reaction ZrF2(a) + H(a) → ZrF(a) + HF(a) on Al-terminated (110) D0₂₃-ZrAl3 by optB88-vdW//rev-vdW-DF2 (remark: this method puts whole depositions too far uphill) → reaction energy with each species adsorbed separately 2.13 eV
H-covered Ge(111) with one adatom bound to each topmost Ge, etch step (*Ge)Si(OH)3 + H2O(g) → *GeH + Si(OH)4(g) (H2O breaking the last Si-Ge back bond), simulation cell of 1.25 nm² by r2SCAN+rVV10 (remark: so low a frequency is only rough) → TS imaginary frequency (lower bound) 114 cm⁻¹
Zr on B's site in free-standing monolayer h-BN by HSE06 → lowest-energy charge state for a mid-gap Fermi level 0.00 e, maximum stable charge state 1 e, q_min (stable charge states) -1 e
dissociation of adsorbed H2O into adsorbed OH and adsorbed H on the Si-terminated (011) surface of PtSi (b < a < c setting) precovered with 7.6 O per nm², in-plane cell area 1.58 nm² by optB88-vdW//rev-vdW-DF2 (remark: the same calculation in rev-vdW-DF2 missed its lab check on clean surfaces' barriers; the surface itself rearranges; the layer rearranges into a lower form than its reference; the layer has a lower arrangement that the search missed; counts from the reactant's rearranged layer; may include a further rebuilding of the surface) → activation energy from the adsorbed reactant 0.65 eV
polar orthorhombic (Pca21) ZrO2 with Ge on 3.12% of the cation sites and Ce on 3.12% of the cation sites, zero stress, one Zr30GeCeO64 SQS supercell, coherent switching path through the t-phase by r2SCAN+rVV10 → mean distance moved by the anions relative to the cations 0.516 Å, average effective charge carried by an anion during switching -1.95 e
a-GaZnO (Ga:Zn = 5:1), Zn atom (bonded to 4 O; 2.81 Å from the defect) at an O vacancy (charge 0; the missing O was bonded to 3 Ga; nearest metals Ga at 1.6 Å, Ga at 1.7 Å, Ga at 2.1 Å, Zn at 2.8 Å and Ga at 3.0 Å) by LAK on r2SCAN geometries (remark: such values missed their lab check; a learned potential made the glass) → ⁶⁷Zn quadrupole coupling C_Q (eQV_zz/h) 17.4 MHz
solid Re(C12H21N2)O3 (C12H21N2 has SMILES Cc1c(C(C)(C)C)n[n-]c1C(C)(C)C), P21/c phase, molecular solid, 4 formula units in each primitive cell by rev-vdW-DF2 → mass density 1.962 g/cc, unique-axis length 9.047 Å
beta-gallium sesquioxide (C2/m), Zn–F defect pair (ZnGa–FO), charge +1, spin 1/2, on the Ga site with 4 O at a mean 1.84 Å and the O site with 3 Ga at a mean 1.91 Å, about C1 symmetry, nucleus: O with 2 Ga at 1.90 to 2.03 Å and 1 Zn at 1.96 Å, with the most spin by PBEsol on HSE06 geometries → isotropic part of the ¹⁷O hyperfine tensor -36.9 MHz, ¹⁷O anisotropic hfi parameter (A∥ − a)/2 -75.7 MHz, oxygen-17 quadrupole coupling constant (QCC) -4.25 MHz, local spin population from Voronoi analysis 0.489 electrons